Crystal & Space group & System & Method & Remark & Result \\
\hline
Hf10Ge7 (hafnium germanide) & P-31m & neutral missing Hf atom (site 2 of 3), supercell size: 34 atoms & r2SCAN+rVV10 & - & N(E) within ~0.4 eV of EF 0.538 states/eV per atom \\
Hf5N2 (hafnium nitride) & P-1 & Bi dopant on a Hf site (site 3 of 3), substitution level 1/20 & r2SCAN+D3(BJ)-ATM+SOC & - & N(E) within ~0.4 eV of EF 0.515 states/eV per atom \\
ZrTi3Zn8 & P3m1 & - & r2SCAN+D3(BJ)-ATM & - & N(E) within ~0.4 eV of EF 0.435 states/eV per atom; DOS spin polarization near EF -7.37 %; largest local magnetic moment (spin contribution) 1.420 μ_B \\
YRh4B4 (yttrium rhodium boride) & P42/nmc & S dopant on a B site, substitution level 1/16 & HSE06 hybrid DFT & - & N(E) within ~0.4 eV of EF 0.272 states/eV per atom \\
TiIr2RhAl4 & R-3m & In substituting for Al (8-fold site), 1 in 16 & DFT (PBEsol) & not the ground state & N(E) within ~0.4 eV of EF 0.618 states/eV per atom; DOS spin polarization near EF 25.66 %; total spin magnetic moment of the cell 5.397 μ_B; largest local magnetic moment (spin contribution) 0.908 μ_B \\
ScHf3N2 (scandium hafnium nitride) & P-3m1 & neutral interstitial H atom, supercell size: 36 atoms & DFT (PBEsol) & - & N(E) within ~0.4 eV of EF 0.679 states/eV per atom \\
Cu15In4 intermetallic & P4/mmm & Pd dopant on a Cu site (site 4 of 6), doped with 3.33% palladium & r2SCAN meta-GGA & - & N(E) within ~0.4 eV of EF 0.304 states/eV per atom \\
TiMn2Sb (titanium manganese antimonide) & Fm-3m & neutral missing Mn atom, supercell size: 32 atoms & r2SCAN meta-GGA & doubtful & N(E) within ~0.4 eV of EF 0.412 states/eV per atom; DOS spin polarization near EF -40.80 %; total spin magnetic moment of the cell 37.06 μ_B; largest local magnetic moment (spin contribution) 3.512 μ_B \\
HfSi2 (hafnium silicide) & C2/c & Na dopant on a Si site (next to 4 Hf and 4 Si), substitution level 1/20 & GAM & doubtful: it relaxed to a cell whose proportions differ from the given one's by over 8% & N(E) within ~0.4 eV of EF 0.248 states/eV per atom \\
Ir4Cu3O12 (iridium copper oxide) & Im-3 & - & HSE06 hybrid DFT & doubtful: the run may have ended in a false, metastable or unconverged electronic or spin state & N(E) within ~0.4 eV of EF 0.411 states/eV per atom \\
Co2Ge & P4/nmm & - & DFT (PBEsol) & - & N(E) within ~0.4 eV of EF 1.116 states/eV per atom; DOS spin polarization near EF -59.68 %; largest local magnetic moment (spin contribution) 0.980 μ_B \\
Sc5Co2As (scandium cobalt arsenide) & Fmmm & P dopant on an As site, substitution level 1/4 & HSE06 hybrid DFT & - & N(E) within ~0.4 eV of EF 0.671 states/eV per atom \\
beta1-AlCu3 & Fm-3m & Li dopant on a Cu site (next to 4 Al and 4 Cu), doped with 16.7% lithium & r2SCAN meta-GGA & - & N(E) within ~0.4 eV of EF 0.258 states/eV per atom \\
Sr2Ti2Bi2OF2 & Fmmm & Se substituting for Bi, 1 in 8 & r2SCAN+D3(BJ)+SOC & doubtful: the cells may differ in a second way, such as a distortion that only some of them made, so their differences needn't come from the stated change & N(E) within ~0.4 eV of EF 0.296 states/eV per atom \\
Pd2AuAl intermetallic & P4/mmm & Cd dopant on a Pd site, substitution level 1/16 & r2SCAN+SOC & - & N(E) within ~0.4 eV of EF 0.312 states/eV per atom \\
ZrNiGe2 (zirconium nickel germanide) & P4/nmm & neutral missing Zr atom, supercell size: 32 atoms & DFT-LDA & - & N(E) within ~0.4 eV of EF 0.628 states/eV per atom \\